Computed values

beta-Ga2O3 [C2/m], Sn on Ga's site next to a vacancy of O, charge +1, on the O site with 3 Ga at 1.84 to 1.94 Å and the Ga site with 4 O at 1.84 to 1.87 Å, atom: O with 2 Ga at 1.84 to 1.94 Å and 1 Sn at 2.05 Å, 2.0 Å from the defect
functional: r2SCAN ΔSCF
remark: such values missed their lab check
O 1s core-level shift relative to the same site in the perfect crystal: -0.06 eV
O 1s XPS chemical shift vs. the mean of all oxygen sites in the defect-free crystal: 0.06 eV
initial-state contribution to the O 1s core-level shift relative to the same site in the perfect crystal: 0.20 eV
ΔE_B(O 1s) due to final-state effects (vs. the same site in the pristine host): -0.26 eV

bixbyite indium oxide, Zr_In defect, charge +1, on the In site with 6 O at 2.13 to 2.23 Å, atom: O with 1 Zr at 2.10 Å and 3 In at 2.19 to 2.30 Å, 2.1 Å from the defect
functional: HSE06 ΔSCF on r2SCAN geometries
remark: such values missed their lab check
O 1s core-level shift (CLS) referenced to the ideal bulk crystal: 0.60 eV

low-density non-crystalline InGaZnO₄ (mass density 5.53 g/cm³), O atom (of a hydroxyl; neighbours Ga at 1.95 Å (which has 4 O), Zn at 2.07 Å (5 O), Zn at 2.36 Å (5 O); H at 0.968 Å; 0.97 Å from the defect) at interstitial H (charge +1; as a hydroxyl; nearest metals Ga at 2.3 Å, Zn at 2.6 Å, Zn at 2.9 Å, Zn at 3.6 Å and Zn at 3.6 Å)
functional: LAK ΔSCF on r2SCAN geometries
remark: a learned potential made the glass; includes a lasting rearrangement of the glass; without the cell's charged background, about 0.2 eV higher per unit of positive charge
XPS chemical shift ΔE_b of the O 1s level relative to its mean in the defect-free film: 1.94 eV

a-La₂O₃-coated a-HfO₂, O atom (bonded to 3 Hf at 1.96 to 2.11 Å; 5.3 Å into the amorphous HfO2 from the interface) in a stack
functional: r2SCAN ΔSCF on HSE06 geometries
remark: atoms' shifts narrowly missed their lab check; one small model of the interface; includes this model's interface dipole
O 1s XPS peak shift towards higher binding energy from the average position inside the amorphous La₂O₃: 1.64 eV

α-cristobalite SiO₂(101) surface with 4.9 single silanol groups per nm², O atom (in C2HO3Ru; bonded to H and Ru; accepting an H bond from O) of the adsorbed product of the step O-Ru(C5H5)(CO)2* + H2O → O-Ru(OH)(CO)2* + CpH (earlier: RuCpEt(CO)2 binds at O-H and loses Et as C2H6), coverage 0.61 per nm²
functional: r2SCAN ΔSCF on r2SCAN+rVV10 geometries
remark: not checked against measurements; the product may have lower forms
O 1s binding energy shift relative to O bonded to 2 H in gas-phase H₂O: -2.18 eV
initial-state part of BE(O 1s) − BE(1s of O bonded to 2 H in H₂O gas): 0.80 eV
O 1s core-level shift minus its initial-state part, relative to O bonded to 2 H in gas-phase H₂O: -2.98 eV

amorphous InZnO_x (In/Zn = 2/1), O atom (neighbours In at 2.01 Å (which has 4 O), In at 2.07 Å (6 O), In at 2.14 Å (5 O)), defect-free, quenched sample 2
functional: r2SCAN ΔSCF
remark: not checked against measurements; a learned potential made the glass
XPS chemical shift ΔE_b of the O 1s level relative to its mean in the defect-free film: -0.03 eV

amorphous GaZnO_x (Ga/Zn = 1/5), O atom (neighbours Zn at 1.89 Å (which has 3 O), Zn at 1.98 Å (4 O), Zn at 2.06 Å (4 O), Zn at 2.17 Å (3 O); 3.3 Å from the defect) at an O vacancy holding one H (charge -1; as H on metal; the missing O was bonded to 4 Zn; nearest metals Zn at 1.7 Å, Zn at 2.1 Å, Zn at 2.2 Å, Zn at 2.7 Å and Ga at 3.1 Å)
functional: r2SCAN ΔSCF
remark: not checked against measurements; a learned potential made the glass; it may ionize in a larger cell; metals trap two of the electrons, and in HSE06 such forms are almost never as stable as charge +1; without the cell's charged background, about 0.2 eV higher per unit of positive charge
XPS chemical shift ΔE_b of the O 1s level relative to its mean in the defect-free film: -0.54 eV

a-Al₂O₃-coated a-InGaZnO₄, O atom (bonded to 1 Al at 1.72 Å, 1 Zn at 1.87 Å and 1 In at 2.08 Å; 3.1 Å from the defect's centre; 2.0 Å into the amorphous InGaZnO4 from the interface) at an O vacancy with added 2 F (charge 0; 0.5 Å into the amorphous Al2O3 from the interface) in a stack
functional: r2SCAN ΔSCF on HSE06 geometries
remark: atoms' shifts narrowly missed their lab check; one small model of the interface; includes a wider rearrangement of the stack; atoms move off their sites
O 1s chemical shift from the average binding energy in the bulk-like region of the amorphous InGaZnO₄ in the absence of the defect: 0.54 eV

m-HfO₂(001) on a-SiO₂, O atom (bonded to 2 Si at 1.63 Å with an angle of 135°; 4.8 Å from the defect's centre; 4.0 Å into the amorphous SiO2 from the interface) at an O vacancy (charge 0; 3.5 Å into the amorphous SiO2 from the interface) in a stack
functional: r2SCAN ΔSCF on HSE06 geometries
remark: atoms' shifts narrowly missed their lab check; one small model of the interface
O 1s chemical shift relative to the same atom in the absence of the defect: -0.06 eV

amorphous phase of In-Ga-Zn-O with 3:1:1 cation stoichiometry, O atom (neighbours Ga at 1.86 Å (which has 5 O), Ga at 1.90 Å (4 O), In at 2.05 Å (5 O); 2.48 Å from the defect) at an O vacancy holding one H (charge +1; as H on metal; the missing O was bonded to 3 In and 1 Ga; nearest metals Ga at 1.7 Å, In at 2.3 Å, In at 2.6 Å, In at 2.7 Å and In at 3.3 Å)
functional: LAK ΔSCF on r2SCAN geometries
remark: not checked against measurements; a learned potential made the glass; without the cell's charged background, about 0.2 eV higher per unit of positive charge
XPS chemical shift ΔE_b of the O 1s level relative to its mean in the defect-free film: -0.04 eV

SiO₂-covered Si(111), O atom (bonded to 2 Si at 1.59 to 1.60 Å with an angle of 167°; 3.0 Å from the defect's centre; 5.9 Å into the amorphous SiO2 from the interface) at interstitial H (charge +1; 5.1 Å into the amorphous SiO2 from the interface) in a stack
functional: HSE06 ΔSCF
remark: atoms' shifts narrowly missed their lab check; one small model of the interface
O 1s chemical shift relative to the same atom in the absence of the defect: 0.81 eV

HfO2/SiO2 on Si(001) (model 2), O atom (bonded to 3 Hf at 2.00 to 2.13 Å; 4.0 Å into the amorphous HfO2 from the SiO2/HfO2 interface nearest the channel's upper face) in a stack
functional: PBEsol ΔSCF on HSE06 geometries
remark: atoms' shifts narrowly missed their lab check; one small model of the interface; a final state kept from drawing electrons into an empty level; includes this model's interface dipole
ΔBE(O 1s) vs. the interior mean of the a-SiO₂ on the channel's top surface: -1.38 eV
initial-state component of the O 1s binding-energy shift, referenced to the average peak position inside the a-SiO₂ on the channel's top surface: -0.20 eV
screening contribution to the O 1s binding-energy shift, referenced to the average inside the amorphous SiO₂ on top of the channel: -1.18 eV

TaN(001)/a-SiO₂/TaN(001) (+4.0 O/nm²), O atom (bonded to 1 Si at 1.65 Å and 1 Ta at 1.92 Å with an angle of 156°; 2.2 Å into the amorphous SiO2 from the electrode's outer plane) in a stack
functional: PBEsol ΔSCF on r2SCAN geometries
remark: atoms' shifts narrowly missed their lab check; one small model of the interface; the shift's zero is unsure by a few tenths of an eV
O 1s XPS chemical shift referenced to the average binding energy of amorphous SiO₂ sites 3 to 5.5 Å from the metal: -1.29 eV
initial-state O 1s CLS relative to the average line 3 to 5.5 Å into the amorphous SiO₂ from the metal: 0.17 eV
ΔBE(O 1s) from final-state screening (vs. a-SiO₂ average at 3–5.5 Å from the metal): -1.46 eV

SiO₂-covered 4H-SiC(11̄00), O atom (bonded to 2 Si at 1.63 to 1.64 Å with an angle of 125°; 3.0 Å from the defect's centre; 2.8 Å into the amorphous SiO2 from the interface) at a Si dangling bond (backed by three C) with added F (charge 0; 0.3 Å into the amorphous SiO2 from the interface) in a stack
functional: HSE06 ΔSCF
remark: atoms' shifts narrowly missed their lab check; one small model of the interface
O 1s chemical shift from the average binding energy in the bulk-like region of the amorphous SiO₂ in the absence of the defect: -0.35 eV

GeO2 on Ge(001) (model 2), O atom (bonded to 3 Ge at 1.85 to 1.95 Å; 1.9 Å from the defect's centre; 1.0 Å into the Ge from the interface) at a Ge dangling bond (backed by two O and one Ge) (charge +1; 0.2 Å into the amorphous GeO2 from the interface) in a stack
functional: r2SCAN ΔSCF on HSE06 geometries
remark: atoms' shifts narrowly missed their lab check; one small model of the interface; includes this model's interface dipole
O 1s chemical shift from the average binding energy in the bulk-like region of the amorphous GeO₂ in the absence of the defect: 0.30 eV

HfZrO4 [Pc], F on O's site, polar orthorhombic phase, Hf and Zr in alternate (001) planes, charge +1, on the O site with 2 Hf at 2.04 to 2.13 Å and 1 Zr at 2.17 Å, atom: O with 2 Hf at 2.11 to 2.14 Å and 2 Zr at 2.17 to 2.30 Å, 4.2 Å from the defect
functional: PBEsol ΔSCF on r2SCAN geometries
remark: such values missed their lab check
O 1s core-level shift relative to the same site in the perfect crystal: 0.36 eV
O 1s XPS chemical shift vs. the mean of all oxygen sites in the defect-free crystal: 0.58 eV